## zinc-blende ZnSe, In_Zn–H_i, q = 0, C3v
RPBE at r2SCAN's lattice results
bond length H-In (at the defect, 64-site cell, one k-point): 1.817 Å